{"formula": "AlHMe2 adsorbed on amorphous SiO2 with 4.1 OH per nm²", "case": "coverage 0.69 per nm², intact", "xc": "r²SCAN+rVV10", "remark": "one small patch, and a learned potential made the glass; the surface is metastable, as it has a lower form; at best metastable, as a reacted form is lower in r2SCAN+rVV10", "surface distortion energy [eV]": 0.22, "adsorbate contribution to the deformation energy [eV]": 0.26, "adsorbate-slab interaction energy, excluding deformation energies [eV]": -1.84, "non-local dispersion part of the adsorption energy [eV]": -0.19}
{"formula": "gaseous MoCp2Cl⁺", "case": "singlet, cation of: chlorobis(cyclopentadienyl)molybdenum", "xc": "ωB97X-D3(BJ)", "remark": "a ground state's spin is unsure", "q_Hirshfeld(Mo) [e]": 0.55, "sum of Hirshfeld atomic charges over each C5H5 ligand [e]": 0.30, "q_Hirshfeld(Cl) [e]": -0.14}
{"formula": "diamond cubic Si", "sg": "Fd-3m", "case": "B on Si's site next to S on Si's site, charge 0, C3v symmetry, local vibrational mode: the only one, 2-fold degenerate", "xc": "PBEsol at r²SCAN's lattice", "harmonic vibrational frequency (64-site supercell, single k-point) [1/cm]": 705}
{"formula": "a-In–Ga–Zn–O with cation ratio In:Ga:Zn = 1:2:1", "case": "Ga atom (bonded to 4 O; 2.34 Å from the defect) at interstitial H (charge -1; as a hydroxyl; nearest metals Ga at 2.3 Å, Zn at 2.3 Å, In at 2.6 Å, Ga at 2.8 Å and Ga at 3.0 Å)", "xc": "r2SCAN", "remark": "such values missed their lab check; a learned potential made the glass; it may ionize in a larger cell; metals trap two of the electrons, and in HSE06 such forms are almost never as stable as charge +1", "C_Q(⁷¹Ga) [MHz]": -16.2, "asymmetry parameter η of the electric field gradient tensor": 0.35}
{"formula": "the reaction CH2CHCCH2O* → CHCHCCH2O* + H* on Ru(10-11)", "xc": "optB88-vdW//rev-vdW-DF2", "remark": "not checked against measurements", "energy of reaction with all species adsorbed separately [eV]": -0.22}
{"formula": "gas-phase dissociative electron attachment e⁻ + phenol → C6H5O (SMILES Oc1[c]cccc1) + H⁻", "xc": "ωB97M-V//ωB97X-D3(BJ)", "remark": "not checked against measurements", "reaction threshold energy from thermochemistry at 0 K [eV]": 4.07}
{"formula": "HfO2 in non-crystalline form", "case": "one Ar atom, at one cell's lowest site, centred 2.34 Å from the nearest atom of the undisturbed glass, closest contact Ar to O 2.57 Å", "xc": "rev-vdW-DF2 on r²SCAN+rVV10 geometries", "remark": "not checked against measurements; a learned potential made the glass; bonds of the glass change", "ΔE_sol (free gas → dissolved state, negative if exothermic) [eV]": 1.75}
{"formula": "β-Ga2O3", "sg": "C2/m", "case": "C on O's site, charge +1, spin 1/2, on the O site with 3 Ga at a mean 1.87 Å, about Cs symmetry, nucleus: O with 4 Ga at 1.91 to 2.07 Å, 2.73 Å from the atom with the most spin, mean of 2 alike", "xc": "PBEsol on HSE06 geometries", "remark": "this charge is never the stable one", "a_iso(¹⁷O) [MHz]": -5.74, "axial component of the ¹⁷O hyperfine tensor, (A∥ − A_iso)/2 [MHz]": -5.30, "nuclear quadrupole coupling constant of ¹⁷O [MHz]": -1.72, "atomic spin population (Voronoi partitioning) [electrons]": 0.032}
{"formula": "trigonal tellurium", "sg": "P3121", "case": "point defect C_i", "xc": "DD-RSH-CAM", "remark": "an unsure finite-size correction; a lower state may be missing; spin-orbit coupling matters here, and is left out; a charge may not be stable; this method missed its lab check", "(1+/2+) defect level above the top of the valence band [eV]": 0.01, "(1+/2+) defect level below the bottom of the conduction band [eV]": 0.43, "(0/1+) defect level above the top of the valence band [eV]": 0.10, "(0/1+) defect level below the bottom of the conduction band [eV]": 0.35, "(1-/0) defect level above the top of the valence band [eV]": 0.23, "(1-/0) defect level below the bottom of the conduction band [eV]": 0.21}
{"formula": "gaseous YCl", "case": "name: yttrium monochloride", "xc": "binary-encounter-Bethe (BEB) theory on Hartree-Fock orbitals with an ωB97M-V threshold", "remark": "not checked against measurements; Hartree-Fock's electronic state may differ from DFT's", "total cross section for ionization by electron impact at 8 eV [Å²]": 0.956, "total cross section for ionization by electron impact at 10 eV [Å²]": 2.20, "total cross section for ionization by electron impact at 12 eV [Å²]": 3.13, "total cross section for ionization by electron impact at 15 eV [Å²]": 4.69, "total cross section for ionization by electron impact at 20 eV [Å²]": 6.67, "total cross section for ionization by electron impact at 30 eV [Å²]": 8.45}
{"formula": "oxygen vacancy in amorphous InGaZnO4 (cooling rate 3 K/ps)", "case": "mean over 6 sites with 1 In + 1 Ga + 2 Zn around the O site", "xc": "HSE06", "remark": "a learned potential made the glass; probably too shallow; leaves out levels buried in the valence band; some of its traps are shallow in r2SCAN, and may ionise in a larger cell", "filled KS defect level vs. CBM, q = 0 [eV]": -1.43}
{"formula": "reaction Ni(CH2CHCH2)(Cp)* → Ni(Cp)* + CH2CHCH2* on Ni/Si-terminated NiSi(111) precovered with 2.6 Si per nm²", "case": "1.16 nm² cell", "xc": "harmonic transition-state theory on rev-vdW-DF2", "remark": "this method missed its lab check on clean surfaces' barriers; may be too fast, as any rise to the separated fragments isn't counted", "log₁₀ of the forward rate constant kf (s⁻¹) at 200 °C": 9.8, "log₁₀ of the forward rate constant kf (s⁻¹) at 300 °C": 10.4, "log₁₀ of the forward rate constant kf (s⁻¹) at 400 °C": 10.9, "log10 of the fraction of gas-phase collisions with the surface that lead to reaction at 300 °C": 0.0}
{"formula": "gas-phase reaction Li(NEtMe) → Li + NEtMe", "xc": "r²SCAN-D4//PBE0-D3(BJ)", "remark": "not checked against measurements", "bond dissociation enthalpy (BDE) at 298 K [kJ/mol]": 221.2}
{"formula": "a-Si3N4 with an areal density of 4.3 per nm² for NH2 and 4.3 per nm² for NH", "case": "MoO2Cl2 adsorbed on a full inhibitor layer of 1,2,4-triazole (bound by triazole + NH2* → C2H2N3* + NH3; 3.4 per nm²), less one molecule per cell,, 1.16 nm² cell", "xc": "rev-vdW-DF2//r²SCAN+rVV10", "remark": "not checked against measurements; one patch of a glass that a learned potential made; the slab has a lower form", "energy change on adsorption of the intact molecule (negative if bound) [eV]": -1.24}
{"formula": "hydroxylated (0001) surface of α-Al2O3 at a bridging OH coverage of 15.3 nm⁻²", "case": "band of the O-H stretch of hydrogen-bonded OH bonded to two Al (the 3rd highest in wavenumber of 4 such; one mode per cell) at the reacting site before the step O-H* + O-MoF5* → (O)2MoF4* + HF (earlier: MoF6 binds at O-H and loses F as HF), 1.4 nm² cell", "xc": "rev-vdW-DF2", "mean internuclear distance r of the bonds taking part in the stretch [Å]": 0.979}
{"formula": "the reaction Rh(acac)(CO)2* → Rh(CH3C(O)CHC(CH2)O)(CO)2* + H* on Rh(111) precovered with 3.8 NH per nm²", "case": "1.57 nm² cell, acac: acetylacetonate", "xc": "r²SCAN+rVV10//rev-vdW-DF2", "remark": "the same calculation in rev-vdW-DF2 missed its lab check on clean surfaces' barriers; the slab's lower magnetic state isn't used", "forward barrier Ea,fwd, referenced to the adsorbed reactant [eV]": 0.33, "Ea,app (from the gas-phase reactant) [eV]": -3.14, "change in transition-state energy from the clean surface, with both energies relative to the gas [eV]": 0.49}
{"formula": "F-doped SnO2 (P42/mnm, 3.12% of O sites substituted, 1.7×10²¹ cm⁻³)", "case": "periodic array of neutral dopants, at the undoped r2SCAN lattice, no spin-orbit coupling", "xc": "TASK on r²SCAN geometries", "remark": "not checked against measurements", "n/ND": 1}
{"formula": "A-lanthanum oxide", "case": "point defect O_i, charge -1, spin 1/2, about C2h symmetry, nucleus: La with 8 O at 2.39 to 2.83 Å, 2.69 Å from the atom with the most spin, mean of 2 alike", "xc": "HSE06", "remark": "this charge is never the stable one; the isotropic part lacks core polarization", "¹³⁹La A-tensor principal component (smallest in magnitude) [MHz]": -12.0, "intermediate-magnitude principal value of the HFC tensor A(¹³⁹La) [MHz]": -20.2, "lanthanum-139 principal hyperfine constant Azz (largest in magnitude) [MHz]": -20.5}
{"formula": "the reaction CHNH* → CH* + NH* on Si-terminated CoSi2(111)", "xc": "RPBE//rev-vdW-DF2", "forward barrier Ea,fwd, referenced to the adsorbed reactant [eV]": 1.40}
{"formula": "rutile tin dioxide", "case": "point defect Pd_i", "xc": "HSE06", "remark": "a further charge may be stable; a lower state may be missing; this method missed its lab check", "maximum stable charge state, q_max [e]": 4, "lowest stable net charge [e]": 0.00}
{"formula": "MoI on the (110) surface of molybdenum precovered with 14.3 silicon atoms per nm²", "case": "1.12 nm² cell", "xc": "RPBE//rev-vdW-DF2", "remark": "the same calculation in rev-vdW-DF2 missed its lab check on clean surfaces; the surface itself rearranges; an adsorbed state may be short-lived", "E_form (ref. Mo(s), HI(g), H2(g)) [eV]": -1.06, "change in adsorption energy relative to the clean surface (positive = weaker binding) [eV]": -0.09}
{"formula": "Σ39 (752)[-111] symmetric tilt grain boundary in CsCl-type IrAl", "xc": "PBEsol + spin-orbit coupling + Landauer transport", "remark": "the same calculation in r2SCAN missed its lab check on pure metals' clean boundaries; may not be converged", "resistance–area product (RA) [fΩ m²]": 10.6, "average electron reflection coefficient [%]": 76.6, "G/A (Landauer) [×10¹⁵ S/m²]": 0.07225}
{"formula": "the aqueous cleavage of the Ga-O bond of Ga(OH)2(H2O)-OSn(OH)3 (a cluster model of an oxide of In, Ga, Zn or Sn, such as IGZO or ITO) by water", "case": "3 further explicit waters, in pure water, hydrolysis", "xc": "B3LYP-D4/C-PCM", "remark": "this method missed its lab check; the metal has fewer neighbors than in many solids, so may react far more easily than its film; the metal may hold too few waters; ωB97M-V's barriers on metals are below measured ones; forms with a further bridge, which can be much lower, were left out", "Gibbs free energy increase at 25 °C between the two points that define the ωB97M-V barrier [kJ/mol]": 26.3}
{"formula": "F atom elimination from SiHF3 upon gas-phase electron capture to leave the SiHF2⁻ anion", "xc": "B2GP-PLYP-D3(BJ)//ωB97X-D3(BJ)", "remark": "not checked against measurements", "reaction threshold energy from thermochemistry at 0 K [eV]": 5.34}
{"formula": "Ag5 Ba1", "sg": "P6/mmm", "xc": "PBEsol", "remark": "not checked against measurements", "dimensionless electron–phonon coupling λel-ph": 0.464, "λtr (∥ a)": 0.508, "transport electron-phonon coupling strength λtr for current along c": 0.563, "ω_log [meV]": 8.02}
{"formula": "gas-phase reaction In(NH2) → In + NH2", "xc": "r²SCAN-D4//PBE0-D3(BJ)", "remark": "not checked against measurements; spin-orbit coupling is treated only roughly", "bond dissociation enthalpy (BDE) at 298 K [kJ/mol]": 288.1}
{"formula": "splitting of CH2CCH2* into co-products CH2C* and CH2* on the (111) face of copper", "xc": "harmonic transition-state theory on optB88-vdW//rev-vdW-DF2", "remark": "the same calculation in rev-vdW-DF2 missed its lab check on barriers", "log₁₀ of the forward rate constant kf (s⁻¹) at 200 °C": -0.3, "log₁₀ of the forward rate constant kf (s⁻¹) at 300 °C": 2.1, "log₁₀ of the forward rate constant kf (s⁻¹) at 400 °C": 3.8, "log10 kb (s⁻¹ per site, unit coverages) at 300 °C": 10.0, "log10 of the fraction of gas-phase collisions with the surface that lead to reaction at 300 °C": -10.1}
{"formula": "aqueous cleavage of the P-O bond of [PH(O)(OH)-OPH(O)2]⁻ by water", "case": "3 further explicit waters, in pure water, direct path with no adduct", "xc": "ωB97M-V/C-PCM//B3LYP-D4", "remark": "this method missed its lab check; the change with temperature is unreliable", "log10 of the per-bond transition state theory rate in s⁻¹ at 80 °C in pure H2O": -2.9, "log10 of the per-bond transition state theory rate in s⁻¹ at 160 °C in pure H2O": -1.5}
{"formula": "IrO(acac)* on Ir(111)", "case": "acac: acetylacetonate", "xc": "rev-vdW-DF2", "q_Bader(ads) [e]": -0.38, "work-function difference between the surface with and without the adsorbate, one adsorbate per 1.03 nm² [eV]": -1.60, "maximum harmonic vibrational wavenumber of the adsorbate [1/cm]": 3117}
{"formula": "C* on Co/Si-terminated CoSi(100)", "xc": "rev-vdW-DF2", "remark": "the surface itself rearranges", "d_min(C–Si), adsorbate C to surface Si [Å]": 1.81, "d_min(C–Co), adsorbate C to surface Co [Å]": 1.97}
{"formula": "a-In–Ga–Zn–O with cation ratio In:Ga:Zn = 1:3:2", "case": "Zn atom (bonded to 4 O; 3.93 Å from the defect) at interstitial H (charge -1; as H on metal; nearest metals Zn at 1.7 Å, Zn at 1.7 Å, Ga at 2.8 Å, Ga at 3.0 Å and Ga at 3.4 Å)", "xc": "r2SCAN", "remark": "not checked against measurements; a learned potential made the glass; usually not the lowest form at this charge; without the cell's charged background, about 0.2 eV higher per unit of positive charge; with the core hole its sign may differ", "initial-state Zn 1s core-level shift (CLS) from the mean Zn binding energy in the defect-free film [eV]": -0.11, "ΔEB(Zn 1s, initial state) with respect to the same site in the defect-free cell [eV]": 0.01}
{"formula": "bare ruthenium(0001) versus amorphous SiO2, OH coverage 4.1 nm⁻²", "case": "initial uptake of tricarbonyl(trimethylenemethane)ruthenium after the inhibitor benzaldehyde (100 Pa; a full layer wherever it stays), precursor at 10 Pa", "xc": "transition-state theory on rev-vdW-DF2//r²SCAN+rVV10 (no better than guessing on published processes)", "remark": "this method missed its lab check on sticking probabilities; first steps on ideal surfaces, not a film's selectivity; one patch of a glass that a learned potential made; the reference surface relaxed to a lower form; the slab has a lower form; this approach missed its lab check on selectivity; uptake on Ru(0001) may be too high", "lg of the substrate-to-substrate uptake rate ratio, Ru(0001) divided by SiO2, T = 150 °C": -10.4}